Compound & Space group & System & Theory & Remark & Result \\
\hline
WZn7 & Fm-3m & - & PET-OMat-S (machine-learned potential) & without LO-TO splitting & highest-frequency Γ mode without LO–TO splitting 212 cm-1 \\
Ti3N & Cmmm & - & optPBE-vdW & - & E_form -1.0 eV/atom \\
Na2Rh & Fm-3m & under 4 GPa pressure & CHGNet 0.3.0 (machine-learned potential) & without LO-TO splitting & highest-frequency Γ mode without LO–TO splitting 215 cm-1 \\
TiW2TaSi4 & Pmm2 & - & PBEsol & doubtful & density of states N(E) averaged over approximately EF ± 0.2 eV 0.395 states/eV per atom \\